HgSr2Ge(110) surface in Fm-3m, no. 225 (slab thickness = 13.6 Å) was studied in HSE06 (remark: doubtful), where its WF equals 3.00 eV. PtRhScY(110) surface in P4mm, no. 99 (slab thickness = 7.0 Å) was studied in HSE06, where its WF equals 3.63 eV. Neutral Va(Zr) in a sheet of VZrTe4 (36-site supercell) was studied in r2SCAN+rVV10, where its WF equals 5.34 eV. BiAu3Mg2(101) surface in P4/mmm, no. 123 (slab thickness = 12.7 Å) was studied in HSE06, where its WF equals 3.75 eV.